First-principles data

[rVV10] TiS2 (C2/m), ultrathin sheet, 4L: work function Φ = 5.98 eV
[r²SCAN] RhIn4 (P4/mmm), (001) surface, 17.9 Å film: specific surface energy = 0.61 J/m²
[PBEsol] U2Co2In (P4/mbm), (100) surface, 14.6 Å film: mean density of states in a window of roughly ±0.2 eV centred on E_F = 1.689 states/eV per atom, DOS spin polarization near E_F = 20.86 %
[HSE06] Sn8Ge3Si5 (Pm), Bi(Sn) (site 7 of 8), 1-in-16 replacement (remark: doubtful: it includes the strain energy of another functional's geometry): substitution energy = 0.78 eV
[rVV10] AuCu2Zn (Pmm2), (110) surface, 10.8 Å film: work function Φ = 5.05 eV
[HISS] SrNi2Si2 (I4/mmm), v(Ni)⁰, periodic cell with 25 atoms: mean density of states in a window of roughly ±0.4 eV centred on E_F = 0.388 states/eV per atom
[HSE06] Nb5In2 (C2/m), (100)-oriented surface, 9.9 Å slab: mean density of states in a window of roughly ±0.2 eV centred on E_F = 0.630 states/eV per atom
[r²SCAN] EuCrO3 (Pnma) (remark: not the ground state): volume per atom = 11.2 Å^3/atom
[r²SCAN+rVV10] L12 Pd3Sn, Ga(Sn), 1-in-8 replacement: substitution energy = 0.32 eV
[PET-OMat-S (machine-learned potential)] CaMgNi2In4 (Amm2), (010)-oriented surface, 10.5 Å slab: specific surface energy = 0.84 J/m²
[PBEsol+D3] LaPbO2Cl (P21/m): volume per atom = 21.8 Å^3/atom
[r²SCAN] IrNi5 (Amm2): mean density of states in a window of roughly ±0.4 eV centred on E_F = 1.295 states/eV per atom, DOS spin polarization near E_F = -63.37 %, largest on-site spin moment = 0.857 μ_B